Simulation summary

When polar Pca2₁ ZrO2 containing Al on 6.25% of cation sites together with compensating O-site vacancies on 1.56% of O sites (stress-free cell, one SQS of composition Zr30Al2O63, uniform +P to -P reversal, polar ↔ spacer layers) is calculated with HSE06 on r2SCAN+rVV10 geometries, the computed band gap (at the transition state) is 5.13 eV.
When monolayer WS2 on a polar monolayer of CuInP2S6 (2×2 on 1×1 cells, the polar layer strained to fit, the polar layer's dipole towards WS2, which lies on its side with the Cu) is calculated with HSE06 on r2SCAN+rVV10 geometries (remark: not checked against measurements), the computed band gap is 1.86 eV.